DFT results

Task: estimate the PBEsol+DMFT result for CoFe$_{2}$Si (space group F-43m, #216) (at the lattice parameters of Fe$_{2}$CoGe).
Answer: maximum PM-phase persistent d-shell moment 2.506 μ_B and largest equal-time local magnetic moment of any d shell 2.724 μ_B

Task: estimate the PBEsol+DMFT result for palladium tetrafluoride (PdF$_{4}$) (space group Fdd2, #43).
Answer: maximum PM-phase persistent d-shell moment 0.000 μ_B and largest equal-time local magnetic moment of any d shell 1.037 μ_B